LDA predicts that tetragonal PbSnTe₂ in P4/mmm, no. 123 has a PbTe–SnTe mixing energy (Fm-3m endmembers as reference) of 6.479 meV/atom. r²SCAN+rVV10 gives SnPb3Te4 in Pm-3m a PbTe–SnTe mixing energy (Fm-3m endmembers as reference) of 5.333 meV/atom.